1. a-InGaZnO₄ (cooling rate 3 K/ps), Ga atom (neighbours O at 1.84, 1.84, 1.86 and 1.90 Å; nearest metal Zn at 3.08 Å; 3.13 Å from the defect) at an O vacancy (charge +2; the missing O was bonded to 1 Ga and 2 Zn; nearest metals Ga at 2.0 Å, Zn at 2.1 Å, Zn at 2.7 Å, Ga at 3.1 Å and Ga at 3.1 Å): HSE06 ΔSCF on r²SCAN geometries (remark: not checked against measurements; a learned potential made the glass; the structure isn't a minimum in HSE06; includes a lasting rearrangement of the glass; without the cell's charged background, about 0.2 eV higher per unit of positive charge) Ga 2p chemical shift in binding energy, referenced to the average of all Ga sites in the defect-free film -0.46 eV